At the r2SCAN+rVV10 level, ErTe₂Tl (R3̄m, rhombohedral) shows a mh (∥ ab) of 0.28 m_0 and a c-axis hole mass mh,c of 0.15 m_0.
At the r2SCAN+rVV10 level, C₉H₁₀ClN₃O₅Ru (P1̄, triclinic) shows a hole effective mass along [010] of 3.6 m_0.
According to r2SCAN+rVV10, Br₆CuKTl (P1, triclinic) has an effective hole mass along a direction 8° from the a axis of 5.9 m_0 and a hole effective mass along a direction 22° from [111] of 38 m_0.
At the r2SCAN+rVV10 level, AsLi₂Rb (Pmmn, orthorhombic) shows an effective mass of holes in the a direction of 0.25 m_0, a hole effective mass along [010] of 0.89 m_0 and a c-axis hole mass mh,c of 31 m_0.
At the r2SCAN+rVV10 level, Ag₂Cl₄F₂Tc (C2/m, monoclinic) shows an effective hole mass along a direction 4° from the a axis of 2.6 m_0, a hole effective mass along [010] of 5.5 m_0 and a m* of holes at 4° from the normal to (001) of 16 m_0.
At the r²SCAN level, C₁₈La₁₁Mn₃ (R3̄, rhombohedral) shows a mh (∥ ab) of 2.1 m_0 and a c-axis hole mass mh,c of 0.62 m_0.
At the r²SCAN level, AlCuHfS₄ (Imma, orthorhombic) shows an effective mass of holes in the a direction of 0.64 m_0, a c-axis hole mass mh,c of 0.74 m_0 and a hole effective mass along [010] of 0.83 m_0.
According to r²SCAN, Th2NpN5 (C2/c) has a hole effective mass along [010] of 0.81 m_0, an effective hole mass along a direction 7° from the a axis of 1.6 m_0 and a m* of holes at 7° from the normal to (001) of 6.8 m_0.
According to r2SCAN+U, CeK₂O₆Re (P4mm, tetragonal) has a mh (∥ ab) of 0.70 m_0 and a c-axis hole mass mh,c of 23 m_0.
At the r2SCAN+rVV10 level, C₇H₇NO₄ (Pna2₁, orthorhombic) shows a c-axis hole mass mh,c of 4.7 m_0 and a hole effective mass along [010] of 8.5 m_0.
According to r²SCAN, Cu₃FK₂O₁₂P₃Zn (P2₁/m, monoclinic) has a hole effective mass at 2° from the a* axis of 4.6 m_0 and a hole effective mass along [010] of 17 m_0.
According to r2SCAN+rVV10, CsFK₂Te (P4/mmm, tetragonal) has a mh (∥ ab) of 0.75 m_0 and a c-axis hole mass mh,c of 11 m_0.
At the r2SCAN+rVV10 level, As₂Cs₃Sc (Ibam, orthorhombic) shows a c-axis hole mass mh,c of 0.48 m_0, an effective mass of holes in the a direction of 0.50 m_0 and a hole effective mass along [010] of 6.1 m_0.
According to r2SCAN+U+rVV10, AuFeI₄ (I4̄, tetragonal) has a mh (∥ ab) of 1.5 m_0 and a c-axis hole mass mh,c of 2.3 m_0.
According to r2SCAN+U, Li₂Ni₃O₈Rh (C2/m, monoclinic) has a c-axis hole mass mh,c of 1.0 m_0, a hole effective mass along [010] of 2.3 m_0 and a mh* (⊥ bc plane) of 15 m_0.
At the r²SCAN level, F₁₀In₃Tl (Pmma, orthorhombic) shows an effective mass of holes in the a direction of 2.8 m_0 and a c-axis hole mass mh,c of 8.3 m_0.